pristine GaN(10-10), C atom (in C3H9Si; bonded to 3 H and Si; C-Si 1.86 Å; one of 2 alike) of the adsorbed product of the step SiMe3(NMe2) → SiMe3* + NMe2*, adsorbate coverage of 1.01 per nm² by r2SCAN on r2SCAN+rVV10 geometries (remark: the product may have lower forms) → Bader charge on C in the ground state -0.78 e, Bader atomic charge q(C) in the core-hole final state, hole charge counted -1.42 e, Bader electrons gained by the adsorbate upon core-hole creation (overestimates the charge transfer) 0.15